Computed values

K3Ca2UTe6 [C2/m]; r2SCAN+rVV10; r.m.s. amplitude of vibration of potassium parallel to the a axis at 298 K 0.153 Å; root-mean-square displacement of potassium atoms along b at 298 K 0.150 Å; u_rms,∥c(K, 298 K) 0.139 Å; r.m.s. amplitude of vibration of calcium parallel to the a axis at 298 K 0.115 Å; root-mean-square displacement of calcium atoms along b at 298 K 0.114 Å; u_rms,∥c(Ca, 298 K) 0.132 Å